First-principles data

Within ωB97X-D3(BJ), the gas-phase silylation Ru(C2H5)Cp(CO)2 + SiH4 → Ru(C2H5)(SiH3)(CO)2 + CpH is found to have a d(H–C) of the new bond in the second product of 1.11 Å and a second-product Mayer bond order for the newly created H–C bond of 0.92.
Within ωB97X-D3(BJ), the transition state of the gas-phase silylation Ir(CH2CHCHCH2)Cp + SiH4 → Ir(CH2CHCHCH2)(SiH3) + CpH (singlet path, step 1 of 2) is found to have a H–C distance (bond formed in the reaction) of 2.63 Å and a H–C Mayer BO (bond made in the reaction) of 0.00.
Within ωB97X-D3(BJ), the reactant complex for Al(CH$_3$)$_3$ + B(OH)(OSiH$_3$)$_2$ → Al(OB(OSiH$_3$)$_2$)(CH$_3$)$_2$ + CH$_4$ in the gas phase (singlet; second reactant: a molecular model of boron's hydroxyl; surface modeled: silica) is found to have a H–C distance (bond formed in the reaction) of 2.04 Å and a H–C Mayer BO (bond made in the reaction) of 0.10.
the gas-phase TS for protolytic formation of RhI(CO)$_2$ from Rh(CH$_2$CHCH$_2$)(CO)$_2$ and HI with release of CH$_3$CHCH$_2$ (singlet path, step 2 of 2) was studied in ωB97X-D3(BJ), where its H–C distance (bond formed in the reaction) equals 1.65 Å and its H–C Mayer BO (bond made in the reaction) equals 0.29.
an intermediate of the gas-phase silylation Pt(CH3)2(cod) + SiH4 → Pt(SiH3)(CH3)(cod) + CH4 (singlet, whose only reacting bonds are the old Pt-C and the new Pt-Si; cod: 1,5-cyclooctadiene) was studied in ωB97X-D3(BJ), where its H–C distance (bond formed in the reaction) equals 2.46 Å and its H–C Mayer BO (bond made in the reaction) equals 0.03.
Within ωB97X-D3(BJ), the TS of the silylation Rh(CH$_2$CHCH$_2$)(CO)$_2$(g) + SiH$_4$(g) → Rh(SiH$_3$)(CO)$_2$(g) + CH$_3$CHCH$_2$(g) (singlet path, step 1 of 2) is found to have a H–C distance (bond formed in the reaction) of 2.86 Å and a H–C Mayer BO (bond made in the reaction) of 0.00.
the gas-phase TS for protolytic formation of IrCl(CO)$_3$ from Ir(CH$_2$CHCH$_2$)(CO)$_3$ and HCl with release of CH$_3$CHCH$_2$ (singlet path) was studied in ωB97X-D3(BJ), where its d(H–C) of the forming bond equals 1.43 Å and its MBO(H···C) for the bond being formed equals 0.41.
the transition state of the gas-phase protolysis Rh(C2H4)2Cp + HCl → Rh(C2H4)2Cl + CpH (singlet path) was studied in ωB97X-D3(BJ), where its d(H–C) of the forming bond equals 1.23 Å and its MBO(H···C) for the bond being formed equals 0.62.
the product complex of the gas-phase reaction Hf(CH3)2Cp2 + Si(OH)2(OSiH3)2 → Hf(OSi(OH)(OSiH3)2)(CH3)2Cp + CpH (singlet; second reactant: a molecular model of a geminal silanol; surface modeled: silica) was studied in ωB97X-D3(BJ), where its H–C distance (bond formed in the reaction) equals 1.10 Å and its H–C Mayer BO (bond made in the reaction) equals 0.90.
Within ωB97X-D3(BJ), the gas-phase TS for protolytic formation of SiCl(CH$_3$)$_2$(NHNH$_2$) from SiCl(CH$_3$)$_3$ and N$_2$H$_4$ with release of CH$_4$ (singlet path) is found to have a d(H–C) of the forming bond of 1.30 Å and a MBO(H···C) for the bond being formed of 0.48.
Within ωB97X-D3(BJ), the transition state of the gas-phase silylation MoH2Cp2 + SiH4 → MoH2(SiH3)Cp + CpH (triplet path) is found to have a d(H–C) of the forming bond of 1.63 Å and a MBO(H···C) for the bond being formed of 0.27.
Within ωB97X-D3(BJ), the transition state of the gas-phase protolysis WH2Cp2 + CH3OH → WH2(CH3O)Cp + CpH (singlet path) is found to have a d(H–C) of the forming bond of 1.35 Å and a MBO(H···C) for the bond being formed of 0.53.
the post-reactive complex in the gas-phase reaction of Pt(CH$_2$CHCH$_2$)$_2$ with CH$_3$OH to give Pt(CH$_2$CHCH$_2$)(CH$_3$O) and CH$_3$CHCH$_2$ (singlet) was studied in ωB97X-D3(BJ), where its H–C distance (bond formed in the reaction) equals 1.10 Å and its H–C Mayer BO (bond made in the reaction) equals 0.95.
Within ωB97X-D3(BJ), the gas-phase reaction Ru(EtCp)(dmpd) + Si(OH)4 → Ru(OSi(OH)3)(dmpd) + EtCpH (second reactant: a molecular model of a silanol, in a model with no Si-H; surface modeled: silica; EtCpH: 1-ethylcyclopentadiene, dmpd: 2,4-dimethylpentadienyl) is found to have a d(H–C) of the new bond in the second product of 1.11 Å and a second-product Mayer bond order for the newly created H–C bond of 0.92.
Within ωB97X-D3(BJ), the post-reactive complex in the gas-phase reaction of Ir(CH$_2$CHCH$_2$)(CO)$_3$ with N$_2$H$_4$ to give Ir(NH$_2$NH)(CO)$_3$ and CH$_3$CHCH$_2$ (singlet) is found to have a H–C distance (bond formed in the reaction) of 1.10 Å and a H–C Mayer BO (bond made in the reaction) of 0.95.
the product complex of the gas-phase reaction HfCp2Cl2 + HOSiH2OSiH2OH → Hf(OSiH2OSiH2OH)CpCl2 + CpH (singlet; second reactant: a molecular model of a pair of neighbouring silanols; surface modeled: silica) was studied in ωB97X-D3(BJ), where its H–C distance (bond formed in the reaction) equals 1.10 Å and its H–C Mayer BO (bond made in the reaction) equals 0.91.
Within ωB97X-D3(BJ), the product complex of the gas-phase protolysis Pt(CH2CHCH2)2 + HCl → Pt(CH2CHCH2)Cl + CH3CHCH2 (singlet) is found to have a H–C distance (bond formed in the reaction) of 1.10 Å and a H–C Mayer BO (bond made in the reaction) of 0.96.
Within ωB97X-D3(BJ), the product complex of the gas-phase protolysis Ir(EtCp)(cod) + N2H4 → Ir(NH2NH)(cod) + EtCpH (singlet; EtCpH: 1-ethylcyclopentadiene, cod: 1,5-cyclooctadiene) is found to have a H–C distance (bond formed in the reaction) of 1.10 Å and a H–C Mayer BO (bond made in the reaction) of 0.91.
the transition state of the gas-phase protolysis IrCp(CO)2 + CH3OH → Ir(CH3O)(CO)2 + CpH (singlet path) was studied in ωB97X-D3(BJ), where its d(H–C) of the forming bond equals 1.26 Å and its MBO(H···C) for the bond being formed equals 0.62.
Within ωB97X-D3(BJ), the gas-phase reaction C6H5NH2 + Si(CH3)(OSiH3)3 → CH4 + Si(OSiH3)3(NHC6H5) (second reactant: a molecular model of a methyl; surface modeled: a low-k organosilicate) is found to have a newly formed H–C bond distance in product 1 of 1.10 Å, a H–C Mayer bond order in the first product (new bond) of 1.00, a d(Si–N) of the new bond in the second product of 1.71 Å, a second-product Mayer bond order for the newly created Si–N bond of 1.18 and a Hirshfeld net atomic charge on the silicon atom at the site of reaction in the second product of 0.59 e.
Within ωB97X-D3(BJ), the gas-phase reaction RuCp2 + C6H5OH → Ru(OC6H5)Cp + CpH (second reactant: a molecular model of a phenolic hydroxyl; surface modeled: an oxidised carbon mask, or a resist) is found to have a d(H–C) of the new bond in the second product of 1.11 Å and a second-product Mayer bond order for the newly created H–C bond of 0.92.
Within ωB97X-D3(BJ), the gas-phase reaction HfCp2Cl2 + Si(NH2)4 → Hf(NHSi(NH2)3)CpCl2 + CpH (second reactant: a molecular model of an amino group; surface modeled: silicon nitride) is found to have a d(H–C) of the new bond in the second product of 1.11 Å and a second-product Mayer bond order for the newly created H–C bond of 0.92.
Within ωB97X-D3(BJ), the product complex of the gas-phase protolysis Rh(cod)Cp + N2H4 → Rh(NH2NH)(cod) + CpH (singlet; cod: 1,5-cyclooctadiene) is found to have a H–C distance (bond formed in the reaction) of 1.10 Å and a H–C Mayer BO (bond made in the reaction) of 0.91.
Within ωB97X-D3(BJ), the product complex of the gas-phase protolysis NiCp2 + HCl → NiCpCl + CpH (triplet) is found to have a H–C distance (bond formed in the reaction) of 1.10 Å and a H–C Mayer BO (bond made in the reaction) of 0.91.
the transition state of the gas-phase silylation Ir(C2H4)2Cp + SiH4 → Ir(C2H4)2(SiH3) + CpH (singlet path, step 2 of 2) was studied in ωB97X-D3(BJ), where its H–C distance (bond formed in the reaction) equals 1.66 Å and its H–C Mayer BO (bond made in the reaction) equals 0.28.
Within ωB97X-D3(BJ), the transition state of the gas-phase protolysis Ni(CH2CHCH2)Cp + HI → Ni(CH2CHCH2)I + CpH (singlet path) is found to have a d(H–C) of the forming bond of 1.38 Å and a MBO(H···C) for the bond being formed of 0.44.
the transition state of the gas-phase silylation Ni(CH2CHCH2)Cp + SiH4 → Ni(SiH3)Cp + CH3CHCH2 (triplet path) was studied in ωB97X-D3(BJ), where its d(H–C) of the forming bond equals 1.61 Å and its MBO(H···C) for the bond being formed equals 0.33.
the gas-phase TS for protolytic formation of CoCl(CO)$_3$ from Co(CH$_2$CHCH$_2$)(CO)$_3$ and HCl with release of CH$_3$CHCH$_2$ (triplet path) was studied in ωB97X-D3(BJ), where its d(H–C) of the forming bond equals 1.61 Å and its MBO(H···C) for the bond being formed equals 0.28.
the reactant complex of the gas-phase protolysis Ir(EtCp)(chd) + HCOOH → Ir(HCOO)(chd) + EtCpH (singlet; EtCpH: 1-ethylcyclopentadiene, chd: 1,3-cyclohexadiene) was studied in ωB97X-D3(BJ), where its H–C distance (bond formed in the reaction) equals 2.63 Å and its H–C Mayer BO (bond made in the reaction) equals 0.02.
Within ωB97X-D3(BJ), the transition state of the gas-phase protolysis Pt(CH3)3Cp + HCl → Pt(CH3)2CpCl + CH4 (singlet path, step 1 of 2) is found to have a H–C distance (bond formed in the reaction) of 1.26 Å and a H–C Mayer BO (bond made in the reaction) of 0.53.
the product complex of the gas-phase protolysis Mo(CH2CHCH2)Cp(CO)2 + HI → MoCpI(CO)2 + CH3CHCH2 (singlet) was studied in ωB97X-D3(BJ), where its H–C distance (bond formed in the reaction) equals 1.10 Å and its H–C Mayer BO (bond made in the reaction) equals 0.96.
Within ωB97X-D3(BJ), the product complex of the gas-phase silylation RuCp2 + SiH4 → Ru(SiH3)Cp + CpH (singlet) is found to have a H–C distance (bond formed in the reaction) of 1.10 Å and a H–C Mayer BO (bond made in the reaction) of 0.94.